Calculated properties

crystal & space group & theory & remark & direct-transition absorption onset at α = 1 × 10⁴ cm⁻¹ [eV] & calculated energy difference ΔE (absorption onset minus band gap) [eV] & direct-transition absorption onset at α = 10 × 10⁴ cm⁻¹ [eV] & optical absorption coefficient for vertical transitions at a wavelength of 589 nm [per μm] & ideal solar cell efficiency for a 0.5 μm thick absorber with direct absorption only [%] \\
\hline
C₅H₆N₂OS & P2₁/c, #14 & r2SCAN+rVV10 shifted to the HSE06 gap & - & 3.79 & 0.05 & 3.93 & 0.00 & 0.3 \\
NaBaPO4 & P3m1 & r2SCAN shifted to the HSE06 gap & - & 7.37 & 0.88 & 8.04 & 0.00 & 0.0 \\
Cl₆DyRbSr & P-31c, #163 & r2SCAN+rVV10 shifted to the HSE06 gap & 4f levels left out & 6.98 & 0.05 & 7.07 & 0.00 & 0.0 \\
AlMoO₄Zn & Cmcm, #63 & r2SCAN+U shifted to the HSE06 gap & - & 3.90 & 1.28 & 4.61 & 0.00 & 0.9 \\